Computed values

DFT (r2SCAN) run on diffusion of the pair of substitutional P and a vacancy on Cu sites along the Σ5 (310)[001] symmetric tilt grain boundary in θ-CuAl2 (remark: not checked against measurements; a lower path may exist) finished: migration barrier along [001] = 1.28 eV
DFT (r2SCAN) run on C1 Mo1 [P6̄m2, #187], Feᵢ migration (remark: not checked against measurements) finished: in-plane migration barrier, (001) plane = 1.61 eV, Em (3D), upper bound = 3.48 eV, dissolution energy of Fe at the rate-limiting saddle point (reference: bulk iron) = 7.54 eV
RPBE on r²SCAN geometries run on N1 Nb1 [P6̄m2, #187], Reᵢ migration (remark: not checked against measurements) finished: in-plane migration barrier, (001) plane = 1.44 eV, migration barrier in all three dimensions = 2.03 eV, dissolution energy of Re at the rate-limiting saddle point (reference: bulk rhenium) = 13.11 eV
PBEsol on r²SCAN geometries run on C1 Zr1 [Fm3̄m, #225], osmium diffusion via vacancies, on the C sublattice, in a pair with one C vacancy (remark: not checked against measurements; activation energies built on it missed their lab check) finished: migration barrier in all three dimensions = 1.96 eV, highest saddle-point energy for solute jumps, relative to the most stable solute–vacancy pair = 1.96 eV
RPBE on r²SCAN geometries run on IrSi [Pnma], Cu migration by the interstitial mechanism, axes b < a < c (remark: not checked against measurements) finished: migration energy along [010] = 0.98 eV, in-plane migration barrier, (100) plane = 1.39 eV, migration barrier in all three dimensions = 1.43 eV, dissolution energy of Cu at the rate-limiting saddle point (reference: bulk copper) = 2.59 eV
RPBE on r²SCAN geometries run on Rh1 Si1 [Pnma, #62], scandium diffusion via vacancies, replacing rhodium, paired with a rhodium vacancy, b the shortest and c the longest axis (remark: not checked against measurements; an upper bound; activation energies built on it missed their lab check) finished: migration energy along [010] = 2.80 eV, upper bound on Em for in-plane migration in (001) = 2.81 eV, Em (3D), upper bound = 3.23 eV, highest saddle-point energy for solute jumps, relative to the most stable solute–vacancy pair = 1.50 eV
RPBE on r²SCAN geometries run on Al1 Sc1 [Pm3̄m, #221], magnesium diffusion via vacancies, on the Sc sublattice, in a pair with one Sc vacancy (remark: not checked against measurements; the whole cell distorts, so it may depend on the cell's size; an upper bound; activation energies built on it missed their lab check) finished: migration barrier in all three dimensions = 1.39 eV, highest saddle-point energy for solute jumps, relative to the most stable solute–vacancy pair = 1.19 eV
optB86b-vdW on r²SCAN geometries run on Nb1 Si2 [P6₂22, #180], yttrium diffusion via vacancies, on the Nb sublattice, in a pair with one Nb vacancy (remark: not checked against measurements; an upper bound; activation energies built on it missed their lab check) finished: migration energy along [001] = 4.58 eV, Em (3D), upper bound = 4.81 eV, highest saddle-point energy for solute jumps, relative to the most stable solute–vacancy pair = 4.18 eV
RPBE on r²SCAN geometries run on C1 W2 [P3̄1m, #162], tin diffusion via vacancies, on the W sublattice, in a pair with one W vacancy (remark: not checked against measurements; activation energies built on it missed their lab check) finished: in-plane migration barrier, (001) plane = 3.67 eV, Em (3D), upper bound = 3.98 eV, highest saddle-point energy for solute jumps, relative to the most stable solute–vacancy pair = 3.67 eV
optB86b-vdW on r²SCAN geometries run on TiTaN2 [I41/amd], Zn migration by the interstitial mechanism, an ordered alloy (remark: not checked against measurements) finished: migration energy along [100] = 0.66 eV, migration barrier in all three dimensions = 0.77 eV, dissolution energy of Zn at the rate-limiting saddle point (reference: bulk zinc) = 9.72 eV
RPBE on r²SCAN geometries run on B2 Hf1 [P6/mmm, #191], Moᵢ migration (remark: not checked against measurements; a lower path may be missing) finished: in-plane migration barrier, (001) plane = 2.18 eV, Em (3D), upper bound = 2.28 eV, migration barrier for purely interstitial diffusion, without occupying a host lattice site = 0.96 eV
DFT (r2SCAN) run on N1 Ti2 [P4₂/mnm, #136], bismuth diffusion via vacancies, on the Ti sublattice, in a pair with one Ti vacancy (remark: not checked against measurements; activation energies built on it missed their lab check) finished: migration energy along [001] = 3.16 eV, Em (3D), upper bound = 3.54 eV, highest saddle-point energy for solute jumps, relative to the most stable solute–vacancy pair = 3.16 eV
RPBE on r²SCAN geometries run on NiSi2 [Fm-3m], Ru migration by the interstitial mechanism (remark: not checked against measurements) finished: migration barrier in all three dimensions = 3.42 eV, dissolution energy of Ru at the rate-limiting saddle point (reference: bulk ruthenium) = 3.65 eV
optB86b-vdW on r²SCAN geometries run on W [Pm3̄n, #223], rhenium diffusion via vacancies, on the W sublattice, in a pair with one W vacancy (remark: not checked against measurements) finished: migration energy along [100] = 2.96 eV, Em (3D), upper bound = 3.16 eV, highest saddle-point energy for solute jumps, relative to the most stable solute–vacancy pair = 2.94 eV, impurity–vacancy binding energy (positive if attractive) = 0.06 eV
RPBE on r²SCAN geometries run on Al1 N1 Ti2 [P6₃/mmc, #194], Inᵢ migration (remark: not checked against measurements) finished: in-plane migration barrier, (001) plane = 0.92 eV, Em (3D), upper bound = 11.50 eV, dissolution energy of In at the rate-limiting saddle point (reference: bulk indium) = 3.58 eV
RPBE on r²SCAN geometries run on N1 Ta1 [P6̄m2, #187], osmium diffusion via vacancies, on the N sublattice, in a pair with one N vacancy (remark: not checked against measurements; activation energies built on it missed their lab check) finished: in-plane migration barrier, (001) plane = 3.64 eV, Em (3D), upper bound = 4.36 eV, highest saddle-point energy for solute jumps, relative to the most stable solute–vacancy pair = 1.88 eV
DFT (PBEsol) run on Ga1 P1, diffusion of the Hf_Ga-V_Ga complex, path: the lowest for long-range travel, charge -2 (remark: not checked against measurements) finished: migration barrier Em = 1.94 eV
DFT (r2SCAN) run on Au [Fm3̄m, #225], aluminum diffusion via vacancies, on the Au sublattice, in a pair with one Au vacancy (remark: not checked against measurements) finished: migration barrier in all three dimensions = 0.33 eV, highest saddle-point energy for solute jumps, relative to the most stable solute–vacancy pair = 0.33 eV, impurity–vacancy binding energy (positive if attractive) = 0.06 eV
optB86b-vdW on r²SCAN geometries run on AuAl2 [Fm-3m], K migration by the vacancy mechanism, on Al's site, paired with a vacancy of Al (remark: not checked against measurements; activation energies built on it missed their lab check) finished: migration barrier in all three dimensions = 1.12 eV
optB86b-vdW on r²SCAN geometries run on N1 Ti1 [Fm3̄m, #225], Gaᵢ migration (remark: not checked against measurements) finished: migration barrier in all three dimensions = 1.33 eV, dissolution energy of Ga at the rate-limiting saddle point (reference: bulk gallium) = 11.65 eV
DFT (r2SCAN) run on bixbyite In2O3 [Ia-3], Cr migration by the interstitial mechanism, path: the lowest for long-range travel, charge +3 (remark: depends on the cell's size; not checked against measurements) finished: migration barrier Em = 1.66 eV
RPBE on r²SCAN geometries run on N1 V1 [P6̄m2, #187], molybdenum diffusion via vacancies, substituting for V, as a complex with a vacant V site (remark: not checked against measurements; activation energies built on it missed their lab check) finished: migration energy along [001] = 2.81 eV, Em (3D), upper bound = 3.61 eV, highest saddle-point energy for solute jumps, relative to the most stable solute–vacancy pair = 2.81 eV
DFT (PBEsol) run on diffusion of the pair of substitutional Pd and a vacancy on Al sites in bulk L12 Al3Sc (remark: not checked against measurements) finished: migration activation energy = 1.43 eV
RPBE on r²SCAN geometries run on Ru1 Ti1 [Pm3̄m, #221], chromium diffusion via vacancies, on the Ti sublattice, in a pair with one Ti vacancy (remark: not checked against measurements; an upper bound; activation energies built on it missed their lab check) finished: migration barrier in all three dimensions = 2.48 eV, highest saddle-point energy for solute jumps, relative to the most stable solute–vacancy pair = 2.43 eV